DFT results

| formula | symmetry | system | theory | remark | result |
|---|---|---|---|---|---|
| Bi₂S₆SbSc | No. 1 | under uniaxial strain of -2.4% in the [001] direction | DFT (PBEsol) | - | strain energy per atom 2.038 meV per atom; stress along the uniaxial loading direction (positive for tension) -1.033 GPa |
| InLuMg₂Y₂ | No. 164 | +1.5% biaxial strain in (0001), no Poisson relaxation | PET-OMAD-S (machine-learned potential) | - | strain energy per atom 4.552 meV per atom; average in-plane normal stress (+ tensile, − compressive) 1.852 GPa |
| Be₂F₅Rb | No. 5 | +1.5% shear deformation between [010] and [100] | PET-MAD-S 1.6+D3(BJ) (machine-learned potential) | - | strain energy per atom 0.159 meV per atom; shear stress component 0.285 GPa |
| Li5AgCu4 | Cmmm | -0.75% uniaxial strain along [100] | MACE-MPA-0 (machine-learned potential) | - | strain energy per atom 0.093 meV per atom; stress along the uniaxial loading direction (positive for tension) -0.274 GPa |
| OZn | No. 216 | ε = +4.5% along [001], all other strain components zero | TM | - | strain energy per atom 13.02 meV per atom; stress along the uniaxial loading direction (positive for tension) 7.299 GPa |
| CdMg₄O₅ | No. 119 | +4.5% shear deformation between [001] and [100] | DFT (r2SCAN) | - | strain energy per atom 4.867 meV per atom; shear stress component 2.755 GPa |
| Ge₃Hg₄SiTe₄ | No. 156 | -2.25% biaxial strain in (0001), no Poisson relaxation | hybrid DFT (HSE06) | doubtful | strain energy per atom 5.050 meV per atom |
| AsNaO₄Zn | No. 82 | under uniaxial strain of -2% in the [100] direction | DFT (r2SCAN) | - | strain energy per atom 0.596 meV per atom; stress along the uniaxial loading direction (positive for tension) -0.663 GPa |
| GeSSeSn | No. 160 | (0001) biaxial strain, ε = +4.5% | MS0 | - | strain energy per atom 24.64 meV per atom; average in-plane normal stress (+ tensile, − compressive) 3.769 GPa |
| InLaTe₂ | No. 160 | under uniaxial strain of -2% in the [11-20] direction | DFT (PBEsol) | - | strain energy per atom 1.287 meV per atom; stress along the uniaxial loading direction (positive for tension) -0.583 GPa |
| Cu5In | C2/m | -1.5% biaxial strain in the (001) plane | PET-OMat-S (machine-learned potential) | - | strain energy per atom 4.084 meV per atom; average in-plane normal stress (+ tensile, − compressive) -3.372 GPa |
| PbSi5 | C2/m | +2.4% biaxial strain in the (001) plane, other dimensions held | PET-OMAD-S (machine-learned potential) | - | strain energy per atom 13.20 meV per atom; average in-plane normal stress (+ tensile, − compressive) 3.688 GPa |
| GeO₂Sn | No. 99 | (001) biaxial strain, ε = -3% | DFT (LDA) | - | strain energy per atom 20.01 meV per atom; average in-plane normal stress (+ tensile, − compressive) -7.543 GPa |
| MgCd2S3 | Immm | +4.5% shear strain between [010] and [001] | DFT (r2SCAN) | - | strain energy per atom 5.163 meV per atom; shear stress component 1.882 GPa |
| GaO₄Ta | No. 65 | ε = +3% along [100], all other strain components zero | rSCAN | - | strain energy per atom 16.59 meV per atom; stress along the uniaxial loading direction (positive for tension) 16.41 GPa |
| AlIn₄P₄Sb | No. 44 | under uniaxial strain of -0.75% in the [010] direction | GFN1-xTB (tight binding) | - | strain energy per atom 0.282 meV per atom; stress along the uniaxial loading direction (positive for tension) -0.468 GPa |